Computed values

With r2SCAN, we obtain for the neutral C vacancy (V(C)) in Hf₃C₂Sn in P6₃/mmc (36-atom supercell, elemental reference states) a defect formation energy of 3.27 eV.
Calculations on the (112̄0) NaBC surface in P6₃/mmc (5.6 Å thick film) with PBEsol yield an ionization potential of 2.99 eV.
With TM, we obtain for the (101̄1) intermetallic RhPt₂Al₄ surface in R3̄m (10.8 Å thick film) a work function of 4.04 eV.
Calculations on an Al substitutional on Ti (Al(Ti)) in cubic Laves phase TiCo₂ (site fraction 1/8) with r2SCAN yield a density of states within about 0.4 eV of the Fermi level of 1.330 states/eV per atom.
Calculations on the (110) surface of In2PAs in Pca21 (10.3 Å film) with HISS yield an ionization potential of 5.16 eV.
With PBEsol, we obtain for the neutral C vacancy (V(C)) in Nb₃CN₂ in P6̄m2 (48-atom supercell, elemental reference states) a defect formation energy of 1.86 eV.
Calculations on a two-dimensional (2D) nanosheet of TiTe₂ (titanium telluride) in P6₃mc (1L nanosheet) with LDA yield a density of states within about 0.2 eV of the Fermi level of 0.500 states/eV per atom.
With PET-MAD-S 1.6 (machine-learned potential), we obtain for the (112̄0) surface of Pt₂AgB (platinum silver boride) in R3m (9.1 Å thick film) a surface energy of 1.34 J/m².
Calculations on P substituting for S (site 1 of 6) in Cd7HgS6Te2 in P3m1 (1 in 18) with HSE06 yield a calculated widest gap near the Fermi level of 0.959 eV and a calculated gap between filled and empty levels of 0.000 eV.
Calculations on the (010) Bi₃AsS₃ surface in P2₁/m (10.3 Å thick film) with TASK yield an electron affinity of 4.13 eV.
With PBEsol, we obtain for a neutral Pd antisite on the W site (Pd(W)) in intermetallic WPd₂ in I4/mmm (27-atom supercell, Pd-rich conditions) a defect formation energy of -0.14 eV.
With LDA, we obtain for Hf on a lattice site (Hf(Co)) in hcp Co (site fraction 1/36) (remark: doubtful) a net spin moment of the cell of 52.1 μB.
With BEEF-vdW, we obtain for ScRuRh₂B (scandium ruthenium rhodium boride) in P4/mmm a density of states within about 0.4 eV of the Fermi level of 0.638 states/eV per atom.
Calculations on C substituting for P in LaPt2SnP in Cmme (1 in 6) with r2SCAN yield a substitution energy of 3.61 eV.
Calculations on Ba₂Sr₂SnS₅ (barium strontium tin sulfide) in Cm with HSE06 (remark: doubtful) yield a reflectance at 589 nm of 26.29 % and an extinction coefficient at 589 nm of 0.065.
With PBEsol, we obtain for the (100) intermetallic ZrIn₃ surface in I4/mmm (6.3 Å thick film) a calculated band gap of 0.00 eV.
Calculations on MgCuAs (magnesium copper arsenide) in P3m1 with r2SCAN yield a lattice constant a of 4.122 Å, a lattice constant c of 7.206 Å, a density of 5.099 g/cm³, a mean distance to the nearest neighbour of 2.526 Å and a shortest distance between two atoms of 2.445 Å.
Calculations on Zr substituting for Ti in TiNiCuZn in F-43m (1 in 8) with vdW-DF-cx yield a density of states within about 0.4 eV of the Fermi level of 0.694 states/eV per atom.
Calculations on TaRu in C2/c with optB88-vdW yield a calculated band gap of 0.00 eV.
Calculations on M'-GdTaO₄ with SOGGA yield a largest spin moment on one atom of 6.786 μB.
Calculations on a La substitutional on Sr (La(Sr)) in Sr₂PdCuAs₂ (strontium palladium copper arsenide) in P6̄m2 (site fraction 1/8) with r2SCAN yield a lattice constant a of 4.281 Å, a lattice constant c of 8.640 Å, a mean distance from the doped site to its 12 nearest neighbours of 3.255 Å and a change in volume per atom of -1.006 %.
With HSE06, we obtain for a Ga substitutional on Ge (Ga(Ge)) (site 2 of 2) in Sn₂GeSi₅ in P3m1 (site fraction 1/6) (remark: doubtful: it includes the strain energy of another functional's geometry) a substitution energy of 0.28 eV.
Calculations on the (110) surface of Rb₂CdZn₂O₄ (rubidium cadmium zinc oxide) in C2/m (13.1 Å thick film) with r2SCAN+D4 yield an ionization potential of 4.15 eV.
With LAK, we obtain for the neutral Se vacancy (V(Se)) (site 1 of 3) in Pb₆Se₅Te in C2/m (36-atom supercell, elemental reference states) (remark: doubtful: it includes the strain energy of another functional's geometry) a defect formation energy of 2.40 eV.
With PBEsol+DMFT, we obtain for the (100) surface of VWMoGe₆ (vanadium tungsten molybdenum germanide) in Fmm2 (7.0 Å thick film) a largest lasting moment of a d shell in the paramagnet of 1.879 μB and a largest instantaneous moment of a d shell of 2.581 μB.
Calculations on La₂AsTe in P4/mmm with PBEsol yield a density of states within about 0.4 eV of the Fermi level of 0.467 states/eV per atom.
With LDA, we obtain for the (100) surface of BaRhGe₃ (barium rhodium germanide) in I4mm (9.0 Å thick film) (remark: doubtful: it includes the strain energy of another functional's geometry) a surface energy of 1.08 J/m².
Calculations on a Hg substitutional on Ga (Hg(Ga)) (site 3 of 3) in Ga₆AlAs₇ (gallium aluminum arsenide) in I4̄m2 (dopant: Hg, 16.7%) with r2SCAN yield a lattice constant a of 4.008 Å, a lattice constant c of 40.84 Å, a mean distance from the doped site to its 4 nearest neighbours of 2.639 Å and a change in volume per atom of 2.896 %.
With HSE06, we obtain for a neutral Si interstitial in In2SiO5 in P-1 (32-atom cell, from the pure elements) a defect formation energy of 3.31 eV.
With r2SCAN, we obtain for the (110) intermetallic RhPt₃ surface in P4/mmm (5.8 Å thick film) a density of states within about 0.2 eV of the Fermi level of 1.720 states/eV per atom.
With PET-MAD-S 1.6 (machine-learned potential), we obtain for CaPt2GaSn in P4/nmm (remark: doubtful: it relaxed to a cell whose proportions differ from the given one's by over 8%) a volume of 21.0 Å³ per atom.
With r2SCAN, we obtain for InGa5NP4As in R3 a density of 4.748 g/cm³, a mean distance to the nearest neighbour of 2.213 Å, a lattice constant a of 6.581 Å, a lattice constant c of 18.92 Å, a mean distance from In to its nearest neighbour of 2.240 Å and a mean distance from Ga to its nearest neighbour of 2.130 Å.